r²SCAN+rVV10 run on 2H-tungsten(IV) sulfide in P6_3/mmc, No. 194, Ru in an interstitial position finished: nearest-neighbor Ru-S distance (charge state +2) = 2.38 Å